{"compound": "indium gallium arsenide InGa4As5", "space_group": "I-4m2", "system": "(100) face, 6.1 Å film", "method": "PBEsol", "electron affinity [eV]": 4.82}